Simulation summary

Zr3TiIn3Se8 [R-3m] by DFT-PBEsol → cell length a 7.329 angstrom, lattice parameter c 23.60 angstrom
Nb3ReSe8 [Cm, No. 8], isolated sheet, number of layers: 2 by r2SCAN+D3(BJ) → workfunction 5.37 eV
AlHfNbO6 [P42nm, No. 102], neutral V_Nb, 36-atom supercell by DFT-HSE06 → mean outward relaxation of the nearest neighbours around the defect 0.194 angstrom, max. displacement of host atoms 0.801 angstrom
Zr2Pd9Al [P4/mmm, No. 123], Hf_Zr, site fraction 1/4 by r2SCAN+SOC (remark: doubtful: it includes the strain energy of another functional's geometry) → energy of substitution -0.13 eV
La2Ga2Te2SeS [Pm, No. 6] by DFT-r2SCAN → crystal density 6.044 g/cm^3, mean NN distance 2.821 angstrom, cell length a 6.133 angstrom, lattice parameter b 4.370 angstrom, lattice parameter c 8.031 angstrom, interaxial angle β in the conventional cell 90.51 degrees
PdZrF6 [R-3, No. 148], neutral Pd_i, relative to the pure elements, supercell of 32 atoms by vdW-DF3-opt1 (remark: doubtful: it includes the strain energy of another functional's geometry) → defect formation enthalpy ΔHf 1.12 eV
In2AlGa2P4As [Cm, No. 8] by DFT-HSE06 → E_f -0.46 eV per atom
Cs2NiCl5 [I4mm], (100) surface, 18.0 Å film by DFT-HSE06 → calculated energy band gap 1.79 eV